Calculated properties

When thermal ALD of CuAl2 on Al-terminated θ-CuAl2(001) from Cu(P(CH3)3)(acac), then Al(C2H5)3 (doses: 10 Pa for 2 s then 100 Pa for 10 s, with 5 s purges, acac: acetylacetonate) is calculated with a mean-field microkinetic model on r2SCAN+rVV10//rev-vdW-DF2 (worse than guessing on published processes) (remark: this model missed its lab check; the precursor already loosens a ligand as it lands; the model has no sink for the precursor's carbon, so any that stays limits growth; saturation is unsure, as dense layers rebuild the surface; no growth of CuAl2, with solid Al2O3 favoured; that may be false, as this functional puts deposition too far uphill; not yet steady), the net Cu growth per cycle (100 °C) is 0.012 atoms/nm². We ran ωB97M-V//r2SCAN+rVV10 on the reaction O-H* + SiH3(NiPr2) → O-SiH3* + HNiPr2 (first ligand exchange) on hydroxylated monoclinic ZrO2(-111) with 2.3 singly coordinated (terminal) OH, 2.3 bridging OH and 2.3 H2O per nm² (surface supercell of 1.33 nm²) (remark: r2SCAN+rVV10 missed its lab check on barriers; other bonds change too) and found that its activation barrier (from the adsorbed state) is 0.17 eV, its transition-state energy (relative to the separated reactants) is -0.85 eV and its reverse barrier (from the adsorbed products) is 0.50 eV. We ran DFT (LDA) on zinc and hafnium co-doped Al0.67Sc0.33N, hexagonal BN-like polymorph with planarity enforced, 4.17% and 4.17% of cation sites respectively (no applied stress, one SQS realization with cell contents Al28Sc16Hf2Zn2N48) (remark: not checked against measurements) and found that its energy relative to the wurtzite phase is 16.4 meV per formula unit. When OH⁻ attack on Si(SiH3)3–Br (molecular model of silicon after a halogen etch) in water with rupture of the Si–Br bond (no explicit water beyond the model, etchant concentration 1 mol·L⁻¹, direct mechanism, no adduct formed) is calculated with ωB97M-V/C-PCM//B3LYP-D4 (remark: this method missed its lab check; with so few waters the separated reactants lie too high, so the etchant seems too reactive), the Gibbs energy of the reactant complex relative to the separated reactants (25 °C) is 20.3 kJ/mol and the Gibbs energy of the product complex relative to the separated reactants (25 °C) is -186.0 kJ/mol. When the reaction N-H* + N-ZnEt* → (N)2Zn* + C2H6 (later ligand exchange; following N-H* + ZnEt2 → N-ZnEt* + C2H6; the grafted Zn is bonded to one N and one NH2 of the surface) on β-Si3N4(0001) slab with 6.0 NH2 and 6.0 NH surface sites per nm² (simulation cell of area 1.50 nm²) is calculated with r2SCAN+rVV10 (remark: charges from the smooth valence density), the Bader charge of the reacting N atom at the transition state is -1.67 e, the Bader charge of the reacting H atom at the transition state is 0.34 e, the Bader charge of the reacting Zn atom at the transition state is 1.13 e and the Bader charge of the reacting C atom at the transition state is -0.30 e. When the point defect P(i) in orthorhombic TiSi2 (space group Fddd) (kick-out configuration with P on the Si site, in equilibrium with 1 bar PH3 and 1 bar H2, provided no compound precipitates) is calculated with PBEsol on rescaled r2SCAN geometries (remark: not checked against measurements; the lowest interstitial has a host atom off its site, which may take a high barrier to reach; in the undisturbed crystal it would dissolve less, bind to vacancies more strongly and perhaps move faster), the log10 of the solubility in P atoms per host atom (100 °C) is -24.3, the log10 of the solubility in P atoms per host atom (400 °C) is -12.8 and the log10 of the solubility in P atoms per host atom (800 °C) is -7.3. When gaseous GaF2Cl (name: chlorodifluorogallium) is calculated with binary-encounter-Bethe (BEB) theory on G0W0 levels//ωB97X-D3(BJ) (remark: not checked against measurements), the electron-impact ionization rate coefficient (Maxwellian electrons, kT = 2 eV) is 5e-17 m³/s, the electron-impact ionization rate coefficient (Maxwellian electrons, kT = 3 eV) is 6.7e-16 m³/s, the electron-impact ionization rate coefficient (Maxwellian electrons, kT = 5 eV) is 6.2e-15 m³/s and the electron-impact ionization rate coefficient (Maxwellian electrons, kT = 10 eV) is 4.1e-14 m³/s. We ran DFT-HSE06 on a nearest-neighbor Te(Si)–Au(Si) pair in Si (lowest-energy configuration for each charge state) and found that its relaxation volume (charge 0) is 16.2 Å³, its slope of the formation energy with tensile biaxial strain in the (001) plane (charge 0, minimum over orientations) is -166 meV/%, its slope of the formation energy with tensile biaxial strain in the (001) plane (charge 0, maximum over orientations) is -103 meV/%, its slope of the formation energy with tensile strain under uniaxial stress along [110] (charge 0, minimum over orientations) is -104 meV/% and its slope of the formation energy with tensile strain under uniaxial stress along [110] (charge 0, maximum over orientations) is -23 meV/%. We ran r2SCAN-D4//ωB97X-D3(BJ) on the gas-phase protolysis ScCp2Cl + CH3CH2OH → Sc(CH3CH2O)Cp2 + HCl (remark: the same calculation in ωB97M-V missed its lab check on transition metals' reaction enthalpies) and found that its reaction enthalpy at 298 K is 47.2 kJ/mol. We ran DFT-HSE06 on a nearest-neighbor Cl(C)–Be(Si) pair in 4H-SiC (space group P6_3mc) (at the h site of C and the k site of Si, spin moment 1 μB in charge state 0 and 0 μB in charge state -1) (remark: depends on the cell's size; such energies were too low in their lab check) and found that its vertical photoionization energy (electron release from charge -1) is 0.83 eV and its vertical emission energy if radiative (hole capture at charge -1) is 2.31 eV. When a C atom (bonded to O and Mo, and to 3 Ta of the surface; one of 4 alike) of intact adsorbed Mo(CO)6 on clean Ta(110) (at a coverage of 0.81/nm²) is calculated with PBEsol ΔSCF on r2SCAN+rVV10 geometries (remark: not checked against measurements), the core-level C 1s binding-energy shift (relative to C bonded to O and Mo in gaseous hexacarbonylmolybdenum, after adding the adsorbate-free surface's work function) is -4.01 eV. We ran rev-vdW-DF2//r2SCAN+rVV10 on the etch reaction GaF3(s) + Hdmae(g) → GaF2(dmae)(g) + HF(g) (dmae = 2-dimethylaminoethoxide) of bulk crystalline GaF3 (space group R-3c) (remark: only r2SCAN+rVV10 has a lab check's verdict) and found that its overall reaction energy per atom removed is 1.26 eV. When Sc(Me-amd)Cp2 adsorbed on Al/Sc-terminated Al3Sc(111) precovered with 3.4 C2H5 per nm² (2.03 nm² cell, Me-amd: N,N'-dimethylacetamidinate) is calculated with optB88-vdW//rev-vdW-DF2 (remark: the same calculation in rev-vdW-DF2 missed its lab check on clean surfaces; it binds differently on the clean surface), the change in adsorption energy from the clean surface (positive if weaker) is 0.24 eV. When an O atom (bonded to 3 Ga; 3.80 Å from the defect) at an O vacancy (charge 0; the missing O was bonded to 3 Ga; nearest metals Ga at 1.6 Å, Ga at 1.7 Å, Ga at 2.1 Å, Zn at 2.8 Å and Ga at 3.0 Å) in a-Ga-Zn-O (cation ratio Ga:Zn = 5:1) is calculated with HSE06 on r2SCAN geometries (remark: such values missed their lab check; a learned potential made the glass), the quadrupole coupling C_Q of ¹⁷O is 5.36 MHz. When P-doped β-Ga2O3 (C2/m, 8.33% of Ga sites substituted, 3.2×10²¹ cm⁻³) (periodically repeated neutral dopants, site with 4 O neighbors and point symmetry m, r2SCAN lattice constants of the pristine host, no SOC) is calculated with DFT-r2SCAN (remark: not checked against measurements; another form is close in energy, and other methods may prefer it; one dopant per cell can't show mixed charge states), the number of free carriers per dopant in the host's bands is 0.00. We ran rev-vdW-DF2 on the band of the O-H stretch of OH bonded to Al (2 modes per cell) at the reacting site before the step Al-O-H* + HfCl4 → Al-O-HfCl3* + HCl (earlier: AlMe3 monomer binds at O-H and loses Me as CH4, then H2O replaces the grafted group's Me with OH, releasing CH4 (twice)) on α-cristobalite SiO2(101) with 4.9 single silanols per nm² (1.6 nm² cell) and found that its mean length of the stretching bonds is 0.967 Å.